Computed values

LAK ΔSCF on r2SCAN geometries gives an O atom (neighbours Ga at 1.95 Å (which has 6 O), In at 2.12 Å (5 O), Zn at 2.18 Å (5 O), In at 2.27 Å (5 O); 2.4 Å from the defect) at interstitial H (charge -1; as H on metal; nearest metals Zn at 1.8 Å, In at 1.8 Å, Ga at 2.5 Å, Ga at 3.1 Å and In at 3.2 Å) in amorphous In-Ga-Zn oxide (In:Ga:Zn = 2:2:1) (remark: not checked against measurements; a learned potential made the glass; usually not the lowest form at this charge; without the cell's charged background, about 0.2 eV higher per unit of positive charge) a ΔE_B(O 1s) with respect to the pristine-film O average of -0.55 eV. HSE06 ΔSCF on r2SCAN geometries gives an O atom (neighbours Ga at 1.84 Å (which has 4 O), Zn at 1.88 Å (4 O), Ga at 1.91 Å (5 O); 3.22 Å from the defect) at interstitial H (charge -1; as H on metal; nearest metals Zn at 1.9 Å, In at 1.9 Å, Ga at 2.6 Å, In at 2.8 Å and Zn at 2.8 Å) in amorphous In-Ga-Zn oxide (In:Ga:Zn = 1:3:2) (remark: not checked against measurements; a learned potential made the glass; usually not the lowest form at this charge; includes a lasting rearrangement of the glass; without the cell's charged background, about 0.2 eV higher per unit of positive charge) a ΔE_B(O 1s) with respect to the pristine-film O average of 0.25 eV. r2SCAN ΔSCF gives H in an interstitial position adjacent to H in an interstitial position in zircon-type HfSiO₄ (charge 0, atom: O with 1 Si at 1.63 Å and 2 Hf at 2.14 to 2.24 Å, 2.2 Å from the defect) (remark: such values missed their lab check) a ΔBE(O 1s) vs. defect-free bulk of 0.14 eV, an O 1s BE shift due to initial-state effects, relative to the perfect lattice of 0.18 eV and a core-hole screening component of the oxygen 1s XPS chemical shift vs. the defect-free crystal of -0.04 eV. r2SCAN ΔSCF predicts that an O atom (bonded to 3 Al at 1.76 to 1.80 Å; bonded to the added Al; 2.0 Å into the amorphous Al2O3 from the electrode's outer plane) at Al on Ta's site (0.3 Å outside the electrode's outer plane) in a stack of amorphous Al2O3 between TaN(001) electrodes with 4.8 more O per nm² (remark: atoms' shifts narrowly missed their lab check; one small model of the interface; the stack has a lower, rebuilt form; the shift's zero is unsure by a few tenths of an eV) has an O 1s binding energy shift with respect to the average in defect-free amorphous Al₂O₃ at 3–5.5 Å from the metal of 0.42 eV. HSE06 ΔSCF gives an O atom (bonded to 2 Si at 1.68 to 1.69 Å and 1 Hf at 2.81 Å; 0.3 Å into the amorphous HfO2 from the interface) in a stack of Si(001) with an overlayer of HfO₂ (remark: atoms' shifts narrowly missed their lab check; one small model of the interface) an O 1s XPS peak shift towards higher binding energy from the average position inside the amorphous HfO₂ of 1.31 eV. HSE06 ΔSCF on r2SCAN geometries predicts that a Cu-site vacancy adjacent to H in an interstitial position in cuprite (Cu₂O) (charge 0, atom: O with 1 H at 1.04 Å and 3 Cu at 1.89 Å, 1.0 Å from the defect) (remark: such values missed their lab check) has a ΔBE(O 1s) vs. defect-free bulk of 1.00 eV. r2SCAN ΔSCF on r2SCAN+rVV10 geometries predicts that an O atom (in O2; bonded to O, and to 2 Hf of the surface; O-O 1.40 Å, O-surface Hf 2.19 to 2.30 Å) of reacted O3 (split into O2 (on Hf) and O (on Hf and O)) on bare monoclinic HfO2(001) (coverage 0.95 per nm²) (remark: not checked against measurements; the surface is metastable, as it has a lower form; other products may be lower; less sure, as electrons probably drifted into a level that the hole pulls down) has an O 1s core-level shift with respect to O bound to another O in gaseous O₃ of -3.43 eV and a ΔBE_final-state(O 1s) relative to O bonded to O in O₃(g) of -3.12 eV. LAK ΔSCF on r2SCAN geometries gives an O atom (neighbours Ga at 1.93 Å (which has 4 O), Ga at 1.97 Å (5 O), Zn at 2.04 Å (5 O), Zn at 2.04 Å (4 O); 2.94 Å from the defect) at an O vacancy holding one H (charge +1; as H on metal; the missing O was bonded to 2 Ga and 2 Zn; nearest metals Zn at 1.8 Å, Zn at 2.0 Å, Ga at 2.5 Å, Zn at 3.0 Å and Ga at 3.0 Å) in amorphous gallium zinc oxide with an atomic Ga:Zn ratio of 1:1 (remark: not checked against measurements; a learned potential made the glass; without the cell's charged background, about 0.2 eV higher per unit of positive charge) a ΔE_B(O 1s) with respect to the pristine-film O average of 0.32 eV. PBEsol ΔSCF on HSE06 geometries predicts that the mean line of the regular O atoms inside the amorphous Al2O3 in a stack of o-HfO₂(100)/a-Al₂O₃ heterostructure (remark: one small model of the interface; the band offset between the layers probably has the wrong sign) has an O 1s binding energy shift with respect to the average peak position within the orthorhombic HfO₂ of 0.74 eV. r2SCAN ΔSCF gives an O atom (neighbours Ga at 1.90 Å (which has 4 O), Ga at 1.92 Å (4 O), Zn at 1.98 Å (4 O), In at 2.39 Å (6 O)) in amorphous phase of InGaZnO₄ (3 K/ps quench) (melt-quench model no. 8, without defects) (remark: not checked against measurements; a learned potential made the glass) a ΔE_B(O 1s) with respect to the pristine-film O average of 0.88 eV. HSE06 ΔSCF on r2SCAN geometries gives an O atom (neighbours Zn at 1.95 Å (which has 4 O), Zn at 2.03 Å (4 O), Zn at 2.08 Å (3 O), In at 2.21 Å (5 O); 2.55 Å from the defect) at interstitial H (charge -1; as H on metal; nearest metals Zn at 1.7 Å, Zn at 1.8 Å, Zn at 2.7 Å, Zn at 3.1 Å and Zn at 3.2 Å) in amorphous In-Ga-Zn oxide (In:Ga:Zn = 5:1:6) (remark: not checked against measurements; a learned potential made the glass; usually not the lowest form at this charge; without the cell's charged background, about 0.2 eV higher per unit of positive charge) a ΔE_B(O 1s) with respect to the pristine-film O average of -0.34 eV. r2SCAN ΔSCF on r2SCAN+rVV10 geometries predicts that an O atom (in C4H8O; bonded to C, and to Si of the surface) of reacted butanal (inserted into a surface Si-O bond) on dried amorphous SiO2, with strained, exposed Si and 1.4 free OH per nm² (coverage 0.69 per nm²) (remark: not checked against measurements; one small patch, and a learned potential made the glass; the surface is metastable, as it has a lower form; other products may be lower) has a core-level O 1s binding-energy shift (relative to O bonded to C in gaseous butanal) of -0.15 eV, an initial-state part of the O 1s shift (relative to O bonded to C in gaseous butanal) of 1.03 eV and a final-state (screening) part of the O 1s shift (relative to O bonded to C in gaseous butanal) of -1.18 eV.